Computed values

Formula, Case, Theory, Remark, Result
amorphous ZrSiO4, "one N2 molecule, at one cell's bottleneck, in a ring of 1 Zr, 6 Si and 7 O atoms, centred 1.69 Å from the nearest atom of the undisturbed glass, closest contact N to O 2.46 Å", r2SCAN+rVV10, a learned potential made the glass, "length of the diffusive jump over the energy barrier 5.6 Å; maximum net displacement of a glass atom in the jump over the barrier 1.0 Å; migration energy E_m for that individual jump from its shallower side, computed with coarser settings 0.43 eV; diffusion barrier of that individual hop from its more stable site, with coarser settings 2.01 eV"
vitreous GeSe, "one Ar atom, at one cell's bottleneck, in a ring of 8 Ge and 5 Se atoms, centred 1.97 Å from the nearest atom of the undisturbed glass, closest contact Ar to Se 2.93 Å", r2SCAN+rVV10, "a learned potential made the glass; the top is approximate, as no saddle converged", "length of the diffusive jump over the energy barrier 4.0 Å; maximum net displacement of a glass atom in the jump over the barrier 1.3 Å; migration energy E_m for that individual jump from its shallower side, computed with coarser settings 0.22 eV; diffusion barrier of that individual hop from its more stable site, with coarser settings 1.44 eV"
vitreous TiSi2O6, "one CO2 molecule, at one cell's bottleneck, in a ring of 3 Ti, 3 Si and 6 O atoms, centred 2.28 Å from the nearest atom of the undisturbed glass, closest contact O to O 2.58 Å", r2SCAN+rVV10, "a learned potential made the glass; for the intact gas, which may also react with the glass", "length of the diffusive jump over the energy barrier 2.6 Å; maximum net displacement of a glass atom in the jump over the barrier 0.4 Å; migration energy E_m for that individual jump from its shallower side, computed with coarser settings 0.12 eV; diffusion barrier of that individual hop from its more stable site, with coarser settings 0.48 eV"
amorphous GeSe2, "one Ne atom, at one cell's bottleneck, in a ring of 10 Ge and 10 Se atoms, centred 2.53 Å from the nearest atom of the undisturbed glass, closest contact Ne to Se 2.77 Å", r2SCAN+rVV10, "a learned potential made the glass; the top is approximate, as no saddle converged", "length of the diffusive jump over the energy barrier 5.1 Å; maximum net displacement of a glass atom in the jump over the barrier 0.4 Å; migration energy E_m for that individual jump from its shallower side, computed with coarser settings 0.21 eV; diffusion barrier of that individual hop from its more stable site, with coarser settings 0.49 eV"
vitreous Y2O3, "one N2 molecule, at the migration bottleneck of one glass model, centred 1.82 Å from the nearest atom before gas insertion, tightest contact 2.18 Å from guest N to host O", r2SCAN+rVV10, "a learned potential made the glass; bonds of the glass change; the gas is partly an ion, which semilocal DFT favours; a lower path may be missing", "length of the diffusive jump over the energy barrier 0.9 Å; maximum net displacement of a glass atom in the jump over the barrier 0.6 Å; migration energy E_m for that individual jump from its shallower side, computed with coarser settings 0.30 eV; diffusion barrier of that individual hop from its more stable site, with coarser settings 0.37 eV"
vitreous ZnSnO3, "one H2O molecule, at one cell's bottleneck, in a ring of 3 Sn, 2 Zn and 5 O atoms, centred 1.67 Å from the nearest atom of the undisturbed glass, closest contact H to O 1.27 Å", r2SCAN+rVV10, "a learned potential made the glass; bonds of the glass change; for the intact gas, which may also react with the glass", length of the diffusive jump over the energy barrier 2.7 Å; maximum net displacement of a glass atom in the jump over the barrier 1.5 Å
Si22C22O33H66 supercell representing low-k OSG (SiCOH) with one terminal methyl per Si, "one Cl2 molecule, at the migration bottleneck of one glass model, centred 1.09 Å from the nearest atom before gas insertion, tightest contact 2.66 Å from guest Cl to host H", r2SCAN+rVV10, "the glass is a bond-switching model; for the intact gas, which may also react with the glass; a lower path may be missing", "length of the diffusive jump over the energy barrier 2.8 Å; maximum net displacement of a glass atom in the jump over the barrier 2.0 Å; migration energy E_m for that individual jump from its shallower side, computed with coarser settings 0.17 eV; diffusion barrier of that individual hop from its more stable site, with coarser settings 0.73 eV"
vitreous GeS2, "one Cl2 molecule, at the migration bottleneck of one glass model, centred 1.91 Å from the nearest atom before gas insertion, tightest contact 3.06 Å from guest Cl to host S", r2SCAN+rVV10, "a learned potential made the glass; for the intact gas, which may also react with the glass", "length of the diffusive jump over the energy barrier 1.5 Å; maximum net displacement of a glass atom in the jump over the barrier 1.4 Å; migration energy E_m for that individual jump from its shallower side, computed with coarser settings 0.10 eV; diffusion barrier of that individual hop from its more stable site, with coarser settings 0.15 eV"